Simulation summary

At the LDA level, a 2D sheet of ordered W0.5Mo0.5SSe (strained +2.25% along both in-plane axes) shows an E_vac − E_CBM of 4.46 eV.
At the HSE06@PBE level, a 2D sheet of CdPb5O6 shows an E_vac − E_CBM of 2.11 eV.
At the rSCAN level, a sheet of Pt3TeS2Se3 (-1% biaxial strain in its plane) shows an E_vac − E_CBM of 4.35 eV.
According to LDA, a 2D sheet of zirconium dibromide (ZrBr2) has an E_vac − E_CBM of 3.88 eV.